According to PBE0, the scandium–titanium complex (Sc$_{Hf}$–Ti$_{Hf}$) in monoclinic HfO$_{2}$ [P2$_{1}$/c, no. 14] has an E$_{b}$ ((Sc$_{Hf}$-Ti$_{Hf}$)$^{0}$ formed from Sc$_{Hf}^{0}$ + Ti$_{Hf}^{0}$, positive = bound) of 0.08 eV, an E$_{b}$ ((Sc$_{Hf}$-Ti$_{Hf}$)$^{-1}$ formed from Sc$_{Hf}^{-1}$ + Ti$_{Hf}^{0}$, positive = bound) of 0.11 eV, an E$_{b}$ ((Sc$_{Hf}$-Ti$_{Hf}$)$^{-2}$ formed from Sc$_{Hf}^{-1}$ + Ti$_{Hf}^{-1}$, positive = bound) of -0.18 eV and an E$_{b}$ ((Sc$_{Hf}$-Ti$_{Hf}$)$^{-3}$ formed from Sc$_{Hf}^{-1}$ + Ti$_{Hf}^{-2}$, positive = bound) of -0.34 eV.